Computed values

[r²SCAN] Er2Mo2Si2C (space group C2/m): room-temperature resistivity = 41.1 micro-ohm cm
[HSE06] Au2SiF8 (space group P-1): calculated E_g^dir = 2.93 eV